Calculated properties

With ωB97M-V//ωB97X-D3(BJ), we obtain for the gas-phase fragmentation of the rearranged WHF<sub>5</sub>⁺ cation to WHF<sub>4</sub>⁺ and atomic fluorine (remark: not checked against measurements) an E<sub>diss</sub> at 0 K of 4.41 eV. Calculations on the gas-phase dissociation HfCp(OH)3⁺ → HfCp(OH)2 + OH⁺ with ωB97M-V//ωB97X-D3(BJ) (remark: not checked against measurements) yield an E<sub>diss</sub> at 0 K of 10.09 eV. With ωB97M-V//ωB97X-D3(BJ), we obtain for the gas-phase dissociation RuOBr4⁺ (rearranged) → RuOBr3⁺ + Br (remark: not checked against measurements) an E<sub>diss</sub> at 0 K of 1.19 eV. With ωB97M-V//ωB97X-D3(BJ), we obtain for the gas-phase reaction WBr<sub>2</sub>⁻ → WBr + Br⁻ (remark: not checked against measurements; a ground state's spin is unsure) an E<sub>diss</sub> at 0 K of 2.62 eV. Calculations on the gas-phase dissociation WOCl4(PMe3)⁺ (in loosely held pieces) → WOCl4 + PMe3⁺ with ωB97M-V//ωB97X-D3(BJ) (remark: not checked against measurements) yield an E<sub>diss</sub> at 0 K of 0.41 eV. Calculations on the gas-phase dissociation Rh(iPr-amd)(CO)⁺ → Rh(iPr-amd)⁺ + CO (iPr-amd: N,N'-diisopropylacetamidinato) with ωB97M-V//ωB97X-D3(BJ) (remark: not checked against measurements) yield an E<sub>diss</sub> at 0 K of 1.58 eV. Calculations on the gas-phase dissociation C5F10O⁻ → i-C3F7⁻ + CF3CO (parent molecule: perfluoro(3-methyl-2-butanone)) with ωB97M-V//ωB97X-D3(BJ) (remark: not checked against measurements) yield an E<sub>diss</sub> at 0 K of 2.26 eV. Calculations on the gas-phase dissociation Mg(allyl)2⁻ (rearranged) → Mg(allyl)⁻ + allyl with ωB97M-V//ωB97X-D3(BJ) (remark: not checked against measurements) yield an E<sub>diss</sub> at 0 K of 1.40 eV. Calculations on the gas-phase dissociation ZnMe2(OMe2)⁺ → ZnMe2⁺ + Me2O with ωB97M-V//ωB97X-D3(BJ) (remark: not checked against measurements) yield an E<sub>diss</sub> at 0 K of 1.32 eV. With ωB97M-V//ωB97X-D3(BJ), we obtain for the gas-phase reaction Ru(CO)<sub>2</sub>(PF<sub>3</sub>)⁻ → Ru(CO)<sub>2</sub>⁻ + PF<sub>3</sub> (remark: not checked against measurements) an E<sub>diss</sub> at 0 K of 2.26 eV. With ωB97M-V//ωB97X-D3(BJ), we obtain for the gas-phase dissociation Ru(C6H6)(chd)⁻ → Ru(chd)⁻ + C6H6 (chd: 1,3-cyclohexadiene) (remark: not checked against measurements; more diffuse functions might bind the anion more; the ion is at best metastable) an E<sub>diss</sub> at 0 K of 2.10 eV. Calculations on the unimolecular decomposition of the free HCOCl cation to H + ClCO⁺ with ωB97M-V//ωB97X-D3(BJ) (remark: not checked against measurements) yield an E<sub>diss</sub> at 0 K of 0.84 eV. Calculations on the gas-phase dissociation ZrCpBr2⁺ → ZrCpBr⁺ + Br with ωB97M-V//ωB97X-D3(BJ) (remark: not checked against measurements) yield an E<sub>diss</sub> at 0 K of 3.77 eV. Calculations on the gas-phase dissociation AlCl3(NMe3)⁺ (in loosely held pieces) → AlCl2(NMe3) + Cl⁺ with ωB97M-V//ωB97X-D3(BJ) (remark: not checked against measurements) yield an E<sub>diss</sub> at 0 K of 9.20 eV. With ωB97M-V//ωB97X-D3(BJ), we obtain for the unimolecular decomposition of the free MoCl<sub>2</sub>Br<sub>3</sub> cation to Cl + MoClBr<sub>3</sub>⁺ (remark: not checked against measurements; a ground state's spin is unsure) an E<sub>diss</sub> at 0 K of 1.14 eV. With ωB97M-V//ωB97X-D3(BJ), we obtain for the gas-phase dissociation of the loosely bound GaH(NH<sub>3</sub>)⁻ complex into GaH⁻ and NH<sub>3</sub> (remark: not checked against measurements; the ion is at best metastable; a dipole-bound anion wouldn't show in this basis) an E<sub>diss</sub> at 0 K of 0.20 eV. Calculations on the gas-phase dissociation AlH3(py)⁻ → AlH2(py) + H⁻ (py: pyridine) with ωB97M-V//ωB97X-D3(BJ) (remark: not checked against measurements) yield an E<sub>diss</sub> at 0 K of 3.44 eV. With ωB97M-V//ωB97X-D3(BJ), we obtain for the gas-phase dissociation Hf(MeCp)(NMe2)2⁺ → Hf(MeCp)(NMe2) + NMe2⁺ (remark: not checked against measurements; a ground state's spin is unsure; spin-contaminated; the ion is taken intact, though it has a lower isomer) an E<sub>diss</sub> at 0 K of 7.54 eV. With ωB97M-V//ωB97X-D3(BJ), we obtain for removal of one neutral fluorine atom from gaseous WF<sub>6</sub>⁻ to leave WF<sub>5</sub>⁻ (remark: not checked against measurements) an E<sub>diss</sub> at 0 K of 5.77 eV. With ωB97M-V//ωB97X-D3(BJ), we obtain for the gas-phase dissociation Si(NH2)(NMe2)⁺ → Si(NMe2)⁺ + NH2 (remark: not checked against measurements) an E<sub>diss</sub> at 0 K of 2.54 eV. Calculations on the gas-phase reaction Mo(C<sub>2</sub>H<sub>4</sub>)(CO)⁻ → Mo(CO)⁻ + C<sub>2</sub>H<sub>4</sub> with ωB97M-V//ωB97X-D3(BJ) (remark: not checked against measurements; a ground state's spin is unsure; spin-contaminated) yield an E<sub>diss</sub> at 0 K of 1.35 eV. Calculations on the gas-phase dissociation BH2(NEtMe)⁺ → BH2 + NEtMe⁺ (rearranged) with ωB97M-V//ωB97X-D3(BJ) (remark: not checked against measurements) yield an E<sub>diss</sub> at 0 K of 1.82 eV. With ωB97M-V//ωB97X-D3(BJ), we obtain for the gas-phase reaction PbBr<sub>2</sub>⁻ → PbBr + Br⁻ (remark: not checked against measurements) an E<sub>diss</sub> at 0 K of 1.44 eV. Calculations on the gas-phase dissociation TiCpH⁺ → TiH + Cp⁺ with ωB97M-V//ωB97X-D3(BJ) (remark: not checked against measurements; unsure, as CCSD(T) disagrees) yield an E<sub>diss</sub> at 0 K of 6.07 eV.